Simulation summary

Within rSCAN, nickel trialuminide (NiAl3) (R-3m) (+1.5% biaxial strain in the (0001) plane) is found to have a density of states within about 0.2 eV of the Fermi level of 0.282 states/eV per atom. Within PBEsol, ordered Ga1.5Al0.5O3 (Cm) is found to have a shortest distance from Al to its first shell of neighbours of 1.780 Å and a longest distance from Al to its first shell of neighbours of 1.810 Å.